Calculated properties

Al₂GaN₃ (Cmc2₁)
functional: MACE-MPA-0 (machine-learned potential)
atomic volume: 11.0 Å^3/atom